Computed values

Task: estimate the r²SCAN result for Pd2IrRe2Cr [Ima2].
Answer: heat of formation -0.02 eV atom⁻¹

Q: What does r²SCAN give for bismuth(III) oxide (Bi2O3) [Fdd2] (NM calculation)?
A: The heat of formation is -1.13 eV atom⁻¹.
As measured, Bi2O3 (P21/c) has a formation enthalpy of -573.9 kJ/mol.

Q: What does HSE give for K2RuNbO6 [Fm-3m]?
A: The heat of formation is -1.89 eV atom⁻¹.

Task: estimate the r²SCAN result for manganese ditelluride (MnTe2) [P-3m1].
Answer: heat of formation -0.40 eV atom⁻¹
When MnTe2 (Pa-3) is measured, the formation enthalpy is -30 kcal/mol, or -0.434 eV/atom (298 K).

Q: What does r2SCAN+rVV10 give for Zr3O7 [P21/m]?
A: The heat of formation is -3.32 eV atom⁻¹.

Q: What does r2SCAN+rVV10 give for NiAs-type chromium(II) selenide?
A: The heat of formation is -0.68 eV atom⁻¹.

Task: estimate the r2SCAN+rVV10 result for Zn2SiTe4 [I-4].
Answer: heat of formation -0.33 eV atom⁻¹

Task: estimate the r²SCAN result for Al4Mo3Ti9 [Pmm2].
Answer: heat of formation -0.34 eV atom⁻¹